monoclinic Ge4Si3 (space group #8), In incorporated on the Ge sublattice (site 6 of 8), 1 out of 24
functional: SevenNet-l3i5 (machine-learned potential)
energy of substitution: 0.67 eV